Calculated properties

According to r²SCAN+rVV10, a free-standing (010) slab of polar orthorhombic (Pca21) Hf0.5Zr0.5O2 with 6 cation layers (c as the polar axis, Hf layers alternating with Zr layers, each surface carrying 1 adsorbed HF per 27 Å²) (remark: not checked against measurements; the bare film is only metastable; sensitive to the arrangement of H) has a ΔIP vs. bare film (bulk VBM reference, mean of both surfaces) of 0.43 eV.
At the one-shot HSE06 on r²SCAN+rVV10 orbitals and geometries level, a freestanding ZrO2 membrane with (112) faces and 8 cation layers, derived from the tetragonal P42/nmc polymorph (indexed with a = 3.6 Å, b = 3.6 Å, c = 5.2 Å, coverage of 3 HCl per 37 Å² on each surface) (remark: not checked against measurements; the bare film is only metastable; it may have no barrier to the lower form; sensitive to the arrangement of H; only metastable) shows a ΔIP vs. bare film (bulk VBM reference, mean of both surfaces) of 1.69 eV.